Simulation summary

Task: estimate the DFT (PBEsol) result for rhombohedral SnGe3Te4 [No. 166] ((10-10) biaxial strain, ε = +1.6%).
Answer: (10-10) out-of-plane strain -1.126 %

Task: estimate the DFT (PBEsol) result for InAlPAs [R3m] (-1% biaxial strain in the (10-10) plane).
Answer: (10-10) out-of-plane strain 0.757 %

Task: estimate the DFT (PBEsol) result for rhombohedral PdAu [No. 166] ((10-10) biaxial strain, ε = +0.75%).
Answer: (10-10) out-of-plane strain -0.846 %

Q: What does DFT (PBEsol) give for rhombohedral Mg2Zn3O5 [No. 160] ((10-10) biaxial strain, ε = -3%)?
A: The (10-10) out-of-plane strain is 3.227 %.

Task: estimate the DFT (PBE) result for 24R-SiC [No. 160] ((10-10) biaxial strain, ε = +2.4%).
Answer: (10-10) out-of-plane strain -0.716 %

Task: estimate the DFT (PBEsol) result for MnS [R-3m] (+1.5% biaxial strain in the (10-10) plane).
Answer: (10-10) out-of-plane strain -1.114 %

Q: What does DFT (PBEsol) give for rhombohedral GaAlPSb [No. 160] ((10-10) biaxial strain, ε = +1.5%)?
A: The (10-10) out-of-plane strain is -0.924 %.

Q: What does DFT (PBEsol) give for rhombohedral FePtPdNi [No. 160] ((10-10) biaxial strain, ε = +2%)?
A: The (10-10) out-of-plane strain is -1.618 %.